First-principles data

crystal & symmetry & case & theory & remark & net spin moment [μB per atom] \\
\hline
Mn8N & - & (111) film, about 8 Å thick & HSE12 & - & 3.11 \\
BaCoTe2O8 & C2/m & (100) surface, 12.7 Å film & DFT-PBEsol & - & 0.25 \\
trigonal MnTiBa2Se6(10-10) surface & #164 & 12.0 Å film & DFT-PBEsol & not the ground state & 0.28 \\
monoclinic PtIrBaS2O4 & #5 & - & hybrid DFT (HSE06) & - & 0.33 \\